Calculated properties

pristine (001) facet of monoclinic-phase WO₃, ordered monolayer of the alcohol C4H10O (R-OH → RO* + H*, R = butyl, H* on a surface anion), 1.84 molecules/nm², 1 per cell; r²SCAN+rVV10 on rev-vdW-DF2 geometries (remark: not checked against measurements; protons moved, so the layer isn't quite the equation's product); average reaction energy per adsorbate (uncoated surface and gas as reference, negative = favourable): -1.56 eV
bare TiN(100), ordered monolayer of the thiol C6H6S (R-SH → RS* + ½ H2, R = phenyl), 3.2 molecules per nm², 2 per cell; optB88-vdW on rev-vdW-DF2 geometries (remark: not checked against measurements); average reaction energy per adsorbate (uncoated surface and gas as reference, negative = favourable): -1.86 eV
α-Al₂O₃(0001) (hydroxylated, 15.3 μ-OH/nm²), ordered monolayer of the aminosilane C15H35NSi (O-H* + R-SiMe2(NMe2) → O-SiMe2R* + HNMe2, R = undecyl), 2.56 molecules/nm², 2 per cell; optB88-vdW on rev-vdW-DF2 geometries (remark: not checked against measurements); average reaction energy per adsorbate (uncoated surface and gas as reference, negative = favourable): -1.51 eV
bare W(110), ordered monolayer of the thiol C4H10S (R-SH → RS* + ½ H2, R = butyl), 3.54 molecules per nm², 1 per cell; r²SCAN+rVV10 on rev-vdW-DF2 geometries (remark: not checked against measurements); average reaction energy per adsorbate (uncoated surface and gas as reference, negative = favourable): -2.87 eV; Φ_bare: 5.01 eV
pristine (100) facet of Cu, ordered monolayer of the phosphonic acid C12H27O3P (R-PO(OH)2 → RPO3* + H2, R = dodecyl), 3.94 molecules/nm², 1 per cell; optB88-vdW on rev-vdW-DF2 geometries (remark: not checked against measurements); average reaction energy per adsorbate (uncoated surface and gas as reference, negative = favourable): -2.73 eV
clean TiO₂ anatase (101), ordered monolayer of the thiol C2H6S (R-SH → RS* + H*, R = ethyl, H* on a surface anion), 2.58 molecules/nm², 1 per cell; optB88-vdW on rev-vdW-DF2 geometries (remark: not checked against measurements; protons moved, so the layer isn't quite the equation's product); average reaction energy per adsorbate (uncoated surface and gas as reference, negative = favourable): -1.08 eV
bare Cu2O(111), ordered monolayer of the phosphonic acid C12H24F3O3P (R-PO(OH)2 → RPO3H* + H*, R = 12,12,12-trifluorododecyl, H* on a surface anion), 2.15 molecules per nm², 2 per cell; rev-vdW-DF2 (remark: not checked against measurements; a non-stoichiometric surface may be more stable; a proton has passed between the heads, so the equation gives their average form; includes a rearrangement of the surface); average reaction energy per adsorbate (uncoated surface and gas as reference, negative = favourable): -3.15 eV; area-normalised energy of reaction between the uncoated substrate and the vapour (negative when exothermic): -6.8 eV/nm²
pristine (0001) facet of Ru, ordered monolayer of the sulfonic acid C8H18O3S (R-SO3H → RSO3* + ½ H2, R = octyl), 3.97 molecules/nm², 1 per cell; optB88-vdW on rev-vdW-DF2 geometries (remark: not checked against measurements); average reaction energy per adsorbate (uncoated surface and gas as reference, negative = favourable): -2.69 eV
pristine (-111) facet of monoclinic-phase HfO₂, ordered monolayer of the amine C6H7N (R-NH2 → RNH2*, R = phenyl), 2.29 molecules/nm², 1 per cell; BEEF-vdW on rev-vdW-DF2 geometries (remark: not checked against measurements); average reaction energy per adsorbate (uncoated surface and gas as reference, negative = favourable): -1.22 eV
bare monoclinic ZrO2(-111), ordered monolayer of the phosphonic acid C12H27O3P (R-PO(OH)2 → RPO3H* + H*, R = dodecyl, H* on a surface anion), 4.51 molecules per nm², 2 per cell; r²SCAN+rVV10 on rev-vdW-DF2 geometries (remark: not checked against measurements; a proton has passed between the heads, so the equation gives their average form); average reaction energy per adsorbate (uncoated surface and gas as reference, negative = favourable): -3.68 eV
pristine (110) facet of Mo, ordered monolayer of the thiol C10H5F17S (R-SH → RS* + ½ H2, R = 1H,1H,2H,2H-perfluorodecyl), 2.86 molecules/nm², 1 per cell; r²SCAN+rVV10 on rev-vdW-DF2 geometries (remark: not checked against measurements); average reaction energy per adsorbate (uncoated surface and gas as reference, negative = favourable): -3.50 eV; Φ_bare: 4.76 eV
pristine (0001) facet of Co, ordered monolayer of the alcohol C4H10O (R-OH → RO* + ½ H2, R = butyl), 3.81 molecules/nm², 1 per cell; BEEF-vdW on rev-vdW-DF2 geometries (remark: not checked against measurements); average reaction energy per adsorbate (uncoated surface and gas as reference, negative = favourable): -0.72 eV; Φ_bare: 5.13 eV
α-quartz SiO2(0001) with 9.7 geminal silanols per nm², ordered monolayer of the silanetriol C11H26O3Si (O-H* + R-Si(OH)3 → O-Si(OH)2R* + H2O, R = undecyl), 4.87 molecules per nm², 1 per cell; r²SCAN+rVV10 on rev-vdW-DF2 geometries (remark: not checked against measurements; the silanes aren't cross-linked; includes a rearrangement of the surface); average reaction energy per adsorbate (uncoated surface and gas as reference, negative = favourable): -1.37 eV